When Ta3NbN4O4 (Cm) (-1% biaxial strain in the (100) plane) is calculated with GLLB-SC, the m_e* is 1.61 m0.